DFT results

Task: estimate the r2SCAN result for the S_Te defect (site 3 of 3) in a sheet of ordered Sb2Se1.5Te1.5 (1-in-6 replacement).
Answer: substitutional energy -0.08 eV

Q: What does PBE give for the In_Ir defect in RuIr [R-3m, rhombohedral] (1-in-16 replacement)?
A: The substitutional energy is 1.08 eV.

Task: estimate the PBEsol result for P substituting for C (next to 3 Si and 1 Sn) in Sn2Si3C4Ge [P3m1] (1 in 16) (remark: doubtful: it includes the strain energy of another functional's geometry).
Answer: substitutional energy -0.69 eV

Q: What does r2SCAN give for the Sb_Si defect (site 2 of 4) in TiSi4C5 [R3m, rhombohedral] (1-in-16 replacement)?
A: The substitutional energy is 3.54 eV.

Task: estimate the r²SCAN+rVV10 result for the In_Sn defect in SnS2 [I41/amd, tetragonal] (1-in-8 replacement) (remark: doubtful: it includes the strain energy of another functional's geometry).
Answer: substitutional energy 0.72 eV

Q: What does PET-MAD-S 1.6 (machine-learned potential) give for the As_C defect (site 5 of 5) in Sn6C5Ge [P3m1, trigonal] (1-in-15 replacement) (remark: doubtful: it includes the strain energy of another functional's geometry)?
A: The substitutional energy is -0.73 eV.

Q: What does SevenNet-0 (machine-learned potential) give for the Ag_Ni defect in NiMg [Pm-3m, cubic] (1-in-16 replacement)?
A: The substitutional energy is -0.11 eV.

Q: What does r2SCAN give for the Hf_Y defect in YAuGe [Cmc21, orthorhombic] (1-in-8 replacement)?
A: The substitutional energy is 2.08 eV.